HSE06 on r2SCAN geometries run on In-Zn-O in the amorphous phase (In:Zn at. ratio 1:1), Zn atom (bonded to 4 O; 3.88 Å from the defect) at an O vacancy holding two H (charge 0; as two H on metals; the missing O was bonded to 3 In and 1 Zn; nearest metals Zn at 1.9 Å, In at 2.1 Å, In at 2.2 Å, In at 2.8 Å and In at 3.0 Å) (remark: such values missed their lab check; a learned potential made the glass) finished: quadrupole coupling C_Q of ⁶⁷Zn = 12.8 MHz